First-principles data

Ga3AlP4 (space group P-43m), point defect Li_Al, ordered alloy by DD-RSH-CAM → distance from the Li atom to its nearest neighbour, Ga (charge +4) 2.47 Å, displacement of the Li atom from the lattice site (charge +4) 2.42 Å, distance from the Li atom to its nearest neighbour, P (charge 0) 2.33 Å, displacement of the Li atom from the lattice site (charge 0) 0.06 Å, distance from the Li atom to its nearest neighbour, P (charge -1) 2.34 Å, displacement of the Li atom from the lattice site (charge -1) 0.02 Å